Simulation summary

Zn4SnGeSi2N8 (space group P1), ε_biax = -2% in the (001) plane; DFT-PBE; energy relative to the unstrained structure: 9.920 meV atom⁻¹; avg. in-plane stress (+ = tension): -6.773 GPa
TiCoCu2Al2 (space group Amm2); DFT-PBE; volume: 13 Å^3/atom
TaSbS5 (space group Cmcm); DFT-PBE (remark: doubtful: it includes the strain energy of another functional's geometry); formation energy per atom: -0.1 eV atom⁻¹
TaNbC2 (space group P4/mmm); DFT (r2SCAN); mean density of states in a window of roughly ±0.2 eV centred on E_F: 0.321 states/eV per atom
bismuthinite (Bi2S3) (space group Pnma), +2.4% (001) biaxial strain, out-of-plane dimension fixed; r2SCAN+D3(BJ); average nearest-neighbour interatomic distance: 2.649 angstrom; d_min(S–first shell): 2.593 angstrom; distance from sulfur to the furthest atom in its first coordination sphere: 3.094 angstrom
NbMoSe3S (space group P3m1), ε_biax = +1.5% in the (0001) plane; DFT (LDA); density of states at the Fermi level: 0.517 states/eV per atom
β-InSe, ε_biax = +1.6% in the (0001) plane; r2SCAN+D4; volume: 31 Å^3/atom
cubic SrTiO3 (space group Pm-3m), [001] axis strained uniaxially by -1%; GW (G₀W₀@LDA); computed min. direct gap: 3.755 eV [measured: unstrained SrTiO3 (cubic perovskite, Pm-3m): smallest direct gap = 3.75 eV (Γ-Γ)]